Calculated properties

## Pd4Ag3Hg [Amm2]
r2SCAN meta-GGA results
mass density: 12.03 g/cm^3
signed distance to the hull of all other phases (positive above): 26 meV/atom
atomization energy per atom: 3.29 eV per atom
density of states at the Fermi energy: 0.37 per eV per atom